GGA-PBEsol run on an SnS-type monolayer of PbSnSSe (Sn and S above, Pb and Se below), relaxed from a polar start (remark: not checked against measurements) finished: effective charge of a metal atom over its polar displacement = 4.5 e
r²SCAN run on Janus monolayer of SnS-type SnSiS2 with the SiS half above and the SnS half below, relaxed from a polar initial structure (remark: not checked against measurements; another form is lower than the polar one) finished: effective charge of a metal atom over its polar displacement = 3.8 e
GGA-PBEsol run on an SnS-type monolayer of PbGeSe2 (Ge and Se above, Pb and Se below), relaxed from a polar start (remark: not checked against measurements) finished: effective charge of a metal atom over its polar displacement = 4.8 e